Simulation summary

formula & symmetry & case & measured & method & formation energy from the elements [eV per atom] \\
\hline
AgP3 & I-42d & no spin & AgP3 (phase not stated): formation enthalpy = -16.6 kcal/mol (298 K) & r2SCAN+rVV10 & 0.1 \\
monoclinic CoSbO2(PO4) & #14 & - & - & r2SCAN+U+rVV10 & -1.9 \\